First-principles data

| Crystal | Case | Theory | Result |
|---|---|---|---|
| [Ga(C<sub>2</sub>HO<sub>4</sub>)(H<sub>2</sub>O)<sub>5</sub>]²⁺ complex in water | octahedral, singlet, ligand bound by 1 carboxyl O, protonated at carboxyl O; ligand, in any protonation state: oxalate | ωB97M-V/SMD//B3LYP-D4 with no outer waters | intrinsic atomic orbital partial charge on gallium 1.40 e; intrinsic atomic orbital charge on the oxalate ligand -0.58 e; mean IAO charge of the aqua ligands 0.24 e; maximum hydrogen IAO charge 0.458 e |
| [Ga(H<sub>2</sub>PO<sub>4</sub>)<sub>2</sub>(H<sub>2</sub>O)<sub>4</sub>]⁺(aq) | octahedral, singlet, ligand bound by 2 phosphoryl O, protonated at phosphoryl O ×4; ligand, in any protonation state: phosphate | ωB97M-V/SMD//B3LYP-D4 with no outer waters | intrinsic atomic orbital partial charge on gallium 1.34 e; IAO fragment charge averaged over the H<sub>2</sub>PO<sub>4</sub> ligands -0.59 e; mean IAO charge of the aqua ligands 0.21 e; maximum hydrogen IAO charge 0.453 e |